DFT results

Crystal; Symmetry; Functional; Remark; Mixing energy relative to GaBi3 and GaMg3 in the Pm-3m structure [meV/atom]
orthorhombic Ga2Mg3Bi3; Fmmm; AM05; doubtful: it includes the strain energy of another functional's geometry; -64.44